{"compound": "GaSb:Be ([Be] = 10^20.4 cm⁻³, growth temperature 700 °C, anion share 0.8)", "method": "VASP (PBEsol with hybrid band edges)", "log10 hole carrier concentration (cm-3)": 20.40, "acceptor depth [eV]": 0.0101, "log10 of the solubility limit in cm⁻³": 20.04, "dopant chemical potential relative to saturation [eV]": 0.214}
{"compound": "Th₂CN", "space_group": "R-3m", "method": "r²SCAN", "calculated band gap Eg [eV]": 0.00}